Computed values

| Formula | System | Theory | Remark | Result |
|---|---|---|---|---|
| the aqueous cleavage of the Zn-O bond of Zn(OH)(H2O)2-OSn(OH)3 (a cluster model of an oxide of In, Ga, Zn or Sn, such as IGZO or ITO) by H2O2 (keeping its O-O bond) | 3 further explicit waters, etchant at 1 mol/L, an alternative to the lowest path found, a path on which the metal first binds the new group | PBE0-D3(BJ)/SMD//B3LYP-D4 | this method missed its lab check; rough, as a constrained structure stands in for a saddle; the metal has fewer neighbors than in many solids, so may react far more easily than its film; the metal may hold too few waters; ωB97M-V's barriers on metals are below measured ones; forms with a further bridge, which can be much lower, were left out | Gibbs energy barrier at 25 °C (largest rise from the reactants or any minimum reached first) 25.6 kJ/mol |
| the aqueous cleavage of the Ge-Si bond of Ge(SiH3)(OH)2-SiH3 (a cluster model of SiGe) by HF2⁻ | 2 further explicit waters, etchant at 1 mol/L, associative path | PBE0-D3(BJ)/SMD//B3LYP-D4 | this method missed its lab check; ωB97M-V's barriers for Ge and SiGe are far above those from measured etch rates | Gibbs energy barrier at 25 °C (largest rise from the reactants or any minimum reached first) 134.5 kJ/mol; log10 of the Eyring rate per bond in s⁻¹ (25 °C, 1 mol/L of etchant) -10.8 |